Computed values

the gas-phase addition OsO4 + H2O → OsO3(OH)2 by transition-state theory with Eckart tunneling on ωB97M-V//ωB97X-D3(BJ) (remark: not checked against measurements; may be far slower at low pressure) => log10 k_HPL at 100 °C (k in cm³/molecule/s) -28.8, log10 k_HPL at 200 °C (k in cm³/molecule/s) -25.4, log10 k_HPL at 300 °C (k in cm³/molecule/s) -23.2, log10 k_HPL at 400 °C (k in cm³/molecule/s) -21.6
atomic O adsorbed on bare anatase TiO2(001), coverage of 0.78 nm⁻² by r2SCAN+rVV10 (remark: not checked against measurements; the real surface's reconstruction is left out; a bond of the surface opens) => adsorption energy (negative if bound) -2.98 eV, adsorption energy E_ads, with ½ E(O2) as the adsorbate reference -0.15 eV